initially bare Pd(111), after adsorbing 3.8 Cl per nm², reaction HCl(g) → Cl(surface) + 1/2 H2(g), 0.79 nm² cell
functional: rev-vdW-DF2//r2SCAN+rVV10
remark: r2SCAN+rVV10 missed its lab check; its electronic state is in doubt; r2SCAN+rVV10's magnetism here may be an artefact
mean reaction energy (from zero up to this coverage): -0.95 eV

Si(111) with a full OH monolayer on the surface Si atoms, after 0.9 nm⁻² of the OH have been replaced by Cl, reaction OH(surface) + 1/2 Cl2(g) → Cl(surface) + 1/2 O2(g) + 1/2 H2(g), 1.15 nm² surface cell
functional: HSE06//r2SCAN+rVV10
remark: r2SCAN+rVV10 missed its lab check on metals
mean reaction energy (from zero up to this coverage): 1.46 eV

Ge(110) with top-site H termination (one H per top Ge atom) and 6.6 Br per nm² substituted for H, reaction H(surface) + 1/2 Br2(g) → Br(surface) + 1/2 H2(g), 1.36 nm² surface cell
functional: r2SCAN+rVV10
remark: this method missed its lab check on metals
mean reaction energy (from zero up to this coverage): -1.24 eV

initially bare bixbyite Y$_{2}$O$_{3}$(111) after replacing 4.6 O per nm² with S, reaction O(surface) + H2S(g) → S(surface) + H2O(g), 1.94 nm² surface cell
functional: r2SCAN+rVV10
remark: not checked against measurements; a rebuilt layer, which a real surface needn't reach
mean reaction energy (from zero up to this coverage): 0.03 eV
mean reaction energy (from 3.1 per nm² up to this coverage): 0.25 eV

initially bare rutile GeO2(110), after adsorbing 5.6 HF per nm², reaction HF(g) → HF(surface, split or whole), 1.07 nm² cell
functional: HSE06//r2SCAN+rVV10
remark: not checked against measurements; sensitive to the slab's thickness
mean reaction energy (from zero up to this coverage): -1.33 eV
mean reaction energy (from 3.7 per nm² up to this coverage): -1.08 eV

initially unpassivated cubic TaN(100) with fluorine adsorbed to an areal density of 20.8 atoms/nm², reaction 1/2 F2(g) → F(surface), 0.77 nm² surface cell
functional: rev-vdW-DF2//r2SCAN+rVV10
remark: not checked against measurements; a rebuilt layer, which a real surface needn't reach; r2SCAN+rVV10's magnetism here may be an artefact; the slab may be too thin; the starting surface has a lower form
mean reaction energy (from zero up to this coverage): -4.31 eV
mean reaction energy (from 15.6 per nm² up to this coverage): -4.24 eV

rearranged bare β-Si$_{3}$N$_{4}$(0001) after chlorine adsorption to a coverage of 4.0 nm⁻², reaction HCl(g) → Cl(surface) + 1/2 H2(g), 1.50 nm² surface cell
functional: RPBE//r2SCAN+rVV10
remark: not checked against measurements; a rebuilt layer, which a real surface needn't reach; its edge-sharing tetrahedra may be unusually reactive
mean reaction energy (from zero up to this coverage): -1.02 eV

(0001) face of α-quartz (SiO$_{2}$), originally adsorbate-free and capped by Si-O-Si bridges, with 7.0 × 10¹⁴ O atoms/cm² each replaced by 2 Cl, reaction O(surface) + Cl2(g) → 2 Cl(surface) + 1/2 O2(g), 1.44 nm² surface cell
functional: HSE06//r2SCAN+rVV10
remark: not checked against measurements; a rebuilt layer, which a real surface needn't reach
mean reaction energy (from zero up to this coverage): 0.81 eV

diamond(100)-(2×1), with one H on each dimer atom, after replacing 15.8 H per nm² by Br, reaction H(surface) + 1/2 Br2(g) → Br(surface) + 1/2 H2(g), 1.01 nm² surface cell
functional: r2SCAN+rVV10
remark: this method missed its lab check on metals; a rebuilt layer, which a real surface needn't reach
mean reaction energy (from zero up to this coverage): 1.59 eV

restructured C54 TiSi$_{2}$(001) with 15.3 Br nm⁻² adsorbed on the initially bare surface, reaction Br(g) → Br(surface), 1.57 nm² surface cell
functional: rev-vdW-DF2//r2SCAN+rVV10
remark: not checked against measurements; a lower structure may exist; a rebuilt layer, which a real surface needn't reach; r2SCAN+rVV10's magnetism here may be an artefact
mean reaction energy (from zero up to this coverage): -2.72 eV

initially bare hexagonal La$_{2}$O$_{3}$(0001) surface with 2 F in place of each of 5.8 O per nm², reaction O(surface) + F2(g) → 2 F(surface) + 1/2 O2(g), 1.20 nm² surface cell
functional: RPBE//r2SCAN+rVV10
remark: not checked against measurements; a rebuilt layer, which a real surface needn't reach; the slab may be too thin
mean reaction energy (from zero up to this coverage): -5.92 eV

initially clean Rh(111) after adsorption of 12.1 I atoms per nm², reaction HI(g) → I(surface) + 1/2 H2(g), 0.75 nm² surface cell
functional: r2SCAN+rVV10
remark: this method missed its lab check; a rebuilt layer, which a real surface needn't reach; r2SCAN+rVV10's magnetism here may be an artefact
mean reaction energy (from zero up to this coverage): -1.20 eV